Computed values

Ru2LuSb in No. 225 | DFT (r2SCAN) | shear modulus 98.8 GPa | Young's modulus of elasticity 252 GPa
Ga4Fe4MnCd3S16 in No. 111 | DFT (r2SCAN) | calculated E_gap 0.5 eV
GeRu2O5 in No. 194 | DFT (r2SCAN) | V/N 11 Å³/atom
chromium disulfide in No. 12 | r2SCAN+rVV10 | largest atom-resolved magnetic moment 2.76 μB | saturation magnetic polarisation J_s 0.00 T | magnetic energy difference ΔE = E_other − E_FM (lowest-energy other order) -10.1 meV per magnetic atom